Computed values

When triclinic Cd$_2$SiGeP$_3$Bi (P1) is calculated with PBEsol+D3(BJ), the CBM effective mass is 0.06 m_e.
When carbon dioxide phase III (pressurized to 6 GPa) is calculated with BEEF-vdW, the CBM effective mass is 1.45 m_e.
We ran r2SCAN meta-GGA on monoclinic NaCa$_2$Fe$_2$N$_3$ (Cc) and found that its CBM effective mass is 1.31 m_e.
We ran HSE06 hybrid DFT on monoclinic Al$_4$PAsSb$_2$ (Cm) (-3% [001] uniaxial strain) and found that its CBM effective mass is 0.35 m_e.
We ran r2SCAN meta-GGA on PbCd4S3Se2 (C2/m) and found that its CBM effective mass is 0.27 m_e.
We ran GLLB-SC on HfZrMo4O16 (C2) (at 20 GPa) (remark: doubtful) and found that its CBM effective mass is 2.89 m_e.
When orthorhombic ZnSiN2 (Pna21) (+1.5% shear strain between [001] and [100]) is calculated with MS-B86bl, the CBM effective mass is 0.33 m_e.
When C18H8N4O2 (C2/m) (+1% uniaxial strain along [100]) is calculated with rVV10 (remark: doubtful), the CBM effective mass is 1.32 m_e.
We ran PBEsol+D3(BJ) on cubic Na$_9$NTe$_3$ (Pm$\bar{3}$m) and found that its CBM effective mass is 0.16 m_e.
We ran DFT (PBEsol) on orthorhombic ordered Ga$_{0.5}$Al$_{0.5}$N (Pca2$_1$) and found that its CBM effective mass is 0.25 m_e.
When tetragonal Pb$_4$CdSe$_5$ (I4/mmm) is calculated with TM, the CBM effective mass is 0.22 m_e.
We ran HSE06 hybrid DFT on rhombohedral Na$_2$SrBe$_2$F$_8$ (R$\bar{3}$m) (applied [11$\bar{2}$0]–[1$\bar{1}$00] shear of +2.4%) and found that its CBM effective mass is 0.56 m_e.